First-principles data

Compound  Space group  System  Method  Remark  Result
Ru (0001), bare  -  reaction RuCpEt(CO)2 → Ru(C5H5)Et(CO)* + CO* (RuCpEt(CO)2 = dicarbonyl(cyclopentadienyl)(ethyl)ruthenium) at a full inhibitor layer of (dimethylamino)trimethylsilane (bound by SiMe3(NMe2) → SiC5H14N* + ½ H2; 1.9 per nm²), less one molecule per cell,, surface cell area 1.57 nm², p = 10 Pa  transition-state theory on r2SCAN+rVV10  not checked against measurements; with estimated vibrations  Arrhenius E_a of the reaction from the adsorbed state at 250 °C 0.53 eV; log10 of the frequency factor for reaction of the adsorbed molecule in s⁻¹ at 250 °C 13.1; log10(k/s⁻¹) from the adsorbed state at 250 °C 8.0; lg(k_rev/s⁻¹), T = 250 °C 5.9; log10 of the forward rate per site in s⁻¹ at 250 °C, ignoring the reverse reaction 4.2
Si(111) bearing one Cl per top Si atom, following adsorption of 5.2 Cl per nm²  -  reaction 1/2 Cl2(g) → Cl(surface), surface unit cell of 1.15 nm²  rev-vdW-DF2//r2SCAN+rVV10  r2SCAN+rVV10 missed its lab check on metals; a rebuilt layer, which a real surface needn't reach  mean reaction energy between zero coverage and this coverage -1.06 eV; mean differential reaction energy over the coverage step from 3.5 per nm² to this coverage -1.63 eV
hydroxylated monoclinic ZrO₂(-111) surface (4.5 bridging OH/nm²)  -  C atom (bonded to 2 C and N) of intact adsorbed aniline, adsorbed at a surface density of 0.75 × 10¹⁴ per cm²  r2SCAN ΔSCF on r2SCAN+rVV10 geometries  not checked against measurements; a bond of the surface opens  ΔE_B(C 1s) relative to C bound to N and 2 C in aniline(g) -0.75 eV; initial-state part of the C 1s shift (relative to C bonded to N and 2 C in gaseous aniline) 0.56 eV; final-state (screening) part of the C 1s shift (relative to C bonded to N and 2 C in gaseous aniline) -1.31 eV
scandium-doped Hf₀.₅Zr₀.₅O₂ in the polar Pca2_1 phase, Sc on 6.25% of cation sites with compensating V_O on 1.56% of O sites  -  (001) film, in-plane biaxial strain -3%, a single quasi-random Hf₁₅Zr₁₅Sc₂O₆₃ configuration  r2SCAN+rVV10  -  average QTAIM atomic charge of Sc 2.10 e; average QTAIM atomic charge of Hf 2.72 e; average QTAIM atomic charge of Zr 2.68 e; average QTAIM atomic charge of O -1.35 e
SiH(OH)⁻(g) → SiH⁻(g) + OH(g)  -  -  ωB97M-V//ωB97X-D3(BJ)  not checked against measurements  energy change on dissociation at 0 K 4.27 eV
indium gallium zinc oxide  R3m  Fe dopant on a Zn site, ordered approximant, q = +2 defect with 4 unpaired e⁻  DFT (PBEsol)  its small supercell probably lowers the symmetry  on-site force constant of Fe along the softest direction 18.1 eV/Å²; on-site IFC of Fe (intermediate axis) 18.2 eV/Å²; largest eigenvalue of the on-site force-constant matrix of Fe 28.6 eV/Å²
molybdenite (molybdenum disulphide)  P6₃/mmc  Mg dopant on a Mo site, dopant-favourable growth limit, (Δμ_Mg, Δμ_Mo) = (-3.38, -2.94) eV with respect to the elements  r2SCAN+rVV10 with HSE06 band edges  not checked against measurements  formation energy at the VBM for charge state 0 3.93 eV; formation energy at the VBM for charge state -1 4.27 eV; formation energy at the VBM for charge state -2 5.19 eV; defect formation energy E^f for a mid-gap Fermi level 3.53 eV
fcc silver  -  Bᵢ diffusion, path: the lowest for long-range travel  DFT (PBEsol)  this method missed its lab check  migration volume ΔV_m = ∂E_m/∂P 3.3 Å3; strain derivative of the migration barrier for biaxial strain in the (111) plane (tensile positive), minimum over orientations -124 meV/%; dE_m/dε for in-plane biaxial strain, (111) plane (ε > 0 in tension, max. over orientations) 69 meV/%; min. dE_m/dε over orientations (uniaxial stress ∥ [100], tensile ε > 0) -32 meV/%; largest (most positive) strain coefficient of the migration energy among orientations, under uniaxial tension along [100] 52 meV/%
VSi2  P6222  -  RPBE on rescaled r2SCAN geometries  not checked against measurements  area-normalized bulk ballistic conductance G_bal/A along [11-20] at 300 K 0.417 ×10¹⁵ S/m²
SiCl₂ on the bare molybdenum (110) surface  -  adsorbed without dissociation, 0.89/nm²  rev-vdW-DF2  at best metastable, as a reacted form is lower in r2SCAN+rVV10  shortest interfacial Si-Mo bond, adsorbate Si to substrate Mo 2.43 Å
bare TiN(100)  -  N atom (in C2H6N; bonded to 2 C, and to Ti of the surface) of the adsorbed product of the step HfCp(NMe2)3 → Hf(C5H5)(NMe2)2* + NMe2*, coverage 0.86 per nm²  RPBE ΔSCF on r2SCAN+rVV10 geometries  not checked against measurements; the program warned about the relaxation's electronic state; the product may have lower forms; the hole is probably overscreened in this small cell  ΔBE(N 1s) vs. N bonded to 2 C and Hf in HfCp(NMe2)3(g) (adsorbate-free surface work function added) -2.36 eV
amorphous GeS₂ network  -  reaction Ge-S + H2O → Ge-OH + H-S of one molecule with one Ge-S bond, lowest among the bonds of this kind examined  r2SCAN on r2SCAN+rVV10 geometries  barely checked against measurements; a learned potential made the glass; probably about 0.2 eV too low, to judge by coupled cluster on molecules; the attacked bond doesn't fully break  relative TS energy ΔE_TS (w.r.t. the gas-phase reactant and guest-free glass) -0.11 eV
P–Co pair (neutral atoms, isolated)  -  lowest state found, E(AB) − E(A) − E(B)  scalar-relativistic LDA  not checked against measurements  pair interaction energy at an interatomic distance of 1.8 Å -3.902 eV; pair interaction energy at an interatomic distance of 2 Å -3.982 eV
Br-atom loss on electron ionization of gaseous PbBr₃ (products: PbBr₂⁺ + Br + 2 e⁻)  -  -  r2SCAN-D4//ωB97X-D3(BJ)  not checked against measurements  thermochemical threshold E_th(0 K) 10.31 eV
α-cristobalite SiO₂(101) with 4.9 Q³ silanols/nm²  -  surface O atom (bonded to Si, and to Al of the adsorbate; 0.3 Å below the adsorbate-free surface's top heavy atom) beside the adsorbed product of the step O-AlMe(OiPr)* + O3 → O-AlMe(OCMe2-OOOH)* (earlier: AlMe2(OiPr) monomer binds at O-H and loses Me as CH4), adsorbed at a surface density of 0.61 × 10¹⁴ per cm²  PBEsol ΔSCF on r2SCAN+rVV10 geometries  its lab check passed, but had no case like this; the product may have lower forms  O 1s core-level binding energy (CLBE, from the surface's pre-adsorption vacuum level, aligned to one measured peak) 536.74 eV; O 1s CLS relative to the substrate component -1.20 eV
gaseous GeMe3(OMe)  -  name: methoxytrimethylgermane  binary-encounter-Bethe (BEB) theory on Hartree-Fock orbitals with an ωB97M-V threshold  not checked against measurements  maximum total electron-impact ionization cross section 16.2 Å²; electron energy at the ionization cross section maximum 76 eV
the gas-phase dissociative electron attachment e⁻ + MoCp2F2 → MoCp2F + F⁻  -  -  ωB97M-V//ωB97X-D3(BJ)  not checked against measurements  thermochemical threshold E_th(0 K) 0.55 eV
surface reaction CH₂NC(CH₃)NCH₂* → CH₂NC(CH₃)NCH* + H* on the Ni-terminated δ-Ni₂Si(100) surface (axes b < a < c)  -  -  RPBE//rev-vdW-DF2  not checked against measurements  ΔE_r (each adsorbed species calculated separately) 0.42 eV
Be/O co-substituted wurtzite AlN (2.08% of cation sites Be, 2.08% of anion sites O)  -  fully relaxed, one Al₄₇BeN₄₇O SQS, uniform switching through the layered hexagonal (P6_3/mmc) structure  DFT (r2SCAN)  the same calculation in r2SCAN+rVV10 missed its lab check; real films switch at far lower fields  intrinsic coercive field from the maximum slope of the switching path, forward 32.4 MV/cm; E_c,int from the path's maximum slope, backward direction 32.5 MV/cm
gaseous GeCl(OH2)  -  name: aquachlorogermanium  ωB97M-V//ωB97X-D3(BJ)  not checked against measurements  adiabatic electron affinity (AEA) with the anion as a loose complex of fragments 1.21 eV
gas-phase reaction HfCp2Cl2 + Si(OH)(NH2)3 → Hf(OSi(NH2)3)CpCl2 + CpH  -  second reactant: a molecular model of a silanol on nitride; surface modeled: silicon nitride  ωB97M-V//ωB97X-D3(BJ)  not checked against measurements  298 K reaction enthalpy -19.1 kJ mol⁻¹; molar Gibbs energy change on reaction at 100 °C and a pressure of 1 bar -20.5 kJ mol⁻¹; molar Gibbs energy change on reaction at 200 °C and a pressure of 1 bar -19.6 kJ mol⁻¹; molar Gibbs energy change on reaction at 300 °C and a pressure of 1 bar -18.5 kJ mol⁻¹; molar Gibbs energy change on reaction at 400 °C and a pressure of 1 bar -17.0 kJ mol⁻¹
unsupported (10-10) slab of corundum-type α-Al₂O₃ (space group R-3c) containing 12 cation layers  -  indexed with a = 4.8 Å, b = 4.8 Å, c = 13.0 Å, coverage of 3 HCl per 62 Å² on each surface  r2SCAN+rVV10  not checked against measurements  distance between cation planes 1 and 2, counting inward from the surface (average of top and bottom faces) 1.238 Å; distance between cation planes 2 and 3, counting inward from the surface (average of top and bottom faces) 1.430 Å; distance between cation planes 3 and 4, counting inward from the surface (average of top and bottom faces) 1.352 Å; distance between cation planes 4 and 5, counting inward from the surface (average of top and bottom faces) 1.381 Å; distance between cation planes 5 and 6, counting inward from the surface (average of top and bottom faces) 1.366 Å; distance between cation planes 6 and 7, counting inward from the surface (average of top and bottom faces) 1.375 Å
aqueous cleavage of the P-O bond of PO(OH)2-OSi(OH)3 (a cluster model of phosphosilicate glass) by water (helped by H3PO4)  -  microsolvated by 3 extra waters, 1 mol/L etchant, associative route  PBE0-D3(BJ)/SMD//B3LYP-D4  this method missed its lab check; the change with temperature is unreliable  log10(k_Eyring/s⁻¹) per bond at 80 °C with 1 mol/L etchant -3.2; log10(k_Eyring/s⁻¹) per bond at 160 °C with 1 mol/L etchant -1.9
amorphous In-Ga-Zn oxide (In:Ga:Zn = 1:2:1)  -  O atom (bonded to 2 In and 2 Ga; 2.62 Å from the defect) at interstitial H (charge -1; as H on metal; nearest metals Zn at 1.6 Å, In at 1.9 Å, Ga at 2.8 Å, In at 2.9 Å and In at 2.9 Å)  DFT (r2SCAN)  such values missed their lab check; a learned potential made the glass; usually not the lowest form at this charge; the sign means little, as η is near 1  ¹⁷O NMR quadrupolar coupling parameter C_Q -2.79 MHz; electric-field-gradient (EFG) asymmetry η 0.98
β-Si3N4(0001) with 6.0 OH and 6.0 NH per nm²  -  reaction O-[C4H12NSi]* + MoO2Cl2 → O-MoOCl2(O[C4H12NSi])* at a full inhibitor layer of bis(dimethylamino)dimethylsilane (bound by SiMe2(NMe2)2 + H* → SiC4H12N* + C2H7N; 2.0 per nm²), 1.50 nm² cell  rev-vdW-DF2//r2SCAN+rVV10  not checked against measurements; the slab has a lower form  E(adsorbed products) − E(separated reactants) -0.40 eV
N–Hg pair (neutral atoms, isolated)  -  lowest state found, E(AB) − E(A) − E(B)  scalar-relativistic CCSD(T)  not checked against measurements  pair interaction energy at an interatomic distance of 0.2 Å 8790.5 eV; pair interaction energy at an interatomic distance of 0.25 Å 5452.7 eV; pair interaction energy at an interatomic distance of 0.3 Å 3555.4 eV; pair interaction energy at an interatomic distance of 0.35 Å 2391.3 eV; pair interaction energy at an interatomic distance of 0.4 Å 1668.8 eV; pair interaction energy at an interatomic distance of 0.45 Å 1202.3 eV
cleavage of hydrogen from surface-bound C₂H₆, with C₂H₅ and H both staying adsorbed, on NiSi₂(111) terminated by silicon  -  -  harmonic transition-state theory on optB88-vdW//rev-vdW-DF2  the same calculation in rev-vdW-DF2 missed its lab check on barriers  log10 of the rate constant of the forward reaction in s⁻¹ at 200 °C -4.6; log10 of the rate constant of the forward reaction in s⁻¹ at 300 °C -1.8; log10 of the rate constant of the forward reaction in s⁻¹ at 400 °C 0.1; log10(k_rev/s⁻¹) at 300 °C, per site at unit coverages -4.3; common logarithm of the reaction probability per molecule striking the surface from the gas at 300 °C -13.6
fifth intermediate in the aqueous cleavage of the Si-N bond of Si(NH2)F2-NHSiH3 (a cluster model of silicon nitride) by water (helped by H3PO4)  -  3 further explicit waters, etchant at 1 mol/L, associative path; at this point: adduct  B3LYP-D4/C-PCM  -  Si–N distance to the leaving group 1.917 Å; d(Si–O) of the new bond 1.625 Å; entering group–reaction centre–leaving group bond angle 96 degrees
initial complex formed between TaF₅ and SiF₂ in the gas phase en route to the insertion product Ta(SiF₃)F₄  -  calculated as a singlet  PW6B95-D3(BJ)//ωB97X-D3(BJ)  not checked against measurements  enthalpy relative to the separated reactants at 298 K -62.2 kJ mol⁻¹
Ga2O3  R-3c  slip by 1/3[01-1-1] on (01-12), between atomic planes 1.43 Å apart  HSE06 on r2SCAN geometries  not checked against measurements  unstable stacking-fault energy, relaxed only along the normal 3496 mJ/m²
gas-phase dissociative ionization e⁻ + SnH2(thf) → SnH2 + THF⁺ + 2 e⁻  -  thf: tetrahydrofuran  r2SCAN-D4//ωB97X-D3(BJ)  not checked against measurements  thermochemical threshold E_th(0 K) 9.68 eV
gas-phase dissociative electron attachment e⁻ + BiMe3 → BiMe2 + CH3⁻  -  -  CCSD(T)//ωB97X-D3(BJ)  not checked against measurements  thermochemical threshold E_th(0 K) 2.09 eV